DFT results

LaBiOS2 (space group P4/nmm); r2SCAN + SOC (remark: The undoped crystal's own electrons and holes change the coefficient by 10 μV/K or more up to 10¹⁸ per cm³ at 600 K and up to 10¹⁹ at 900 K, and the second set's often at heavier doping and lower temperature too. Those values, of which some even have their sign reversed, hang on the gap, and on giving electrons and holes the same relaxation time. r2SCAN usually makes a gap too narrow. HSE06 gives these bands a gap of 0.68 eV); intrinsic σ/τ at room temperature: 0.00065 ×10¹⁸ per Ω m s; intrinsic σ/τ at 600 K: 0.15 ×10¹⁸ per Ω m s; intrinsic σ/τ at 900 K: 1.1 ×10¹⁸ per Ω m s
SrPtSi (space group No. 198); r2SCAN + SOC (remark: The undoped crystal's own electrons and holes change the coefficient by 10 μV/K or more up to 10²¹ per cm³ at 300 K, up to 10²¹ at 600 K and up to 10²¹ at 900 K, and the second set's often at heavier doping and lower temperature too. Those values hang on the overlap, and on giving electrons and holes the same relaxation time. HSE06 gives these bands no gap); intrinsic σ/τ at room temperature: 140 ×10¹⁸ per Ω m s; intrinsic σ/τ at 600 K: 140 ×10¹⁸ per Ω m s; intrinsic σ/τ at 900 K: 140 ×10¹⁸ per Ω m s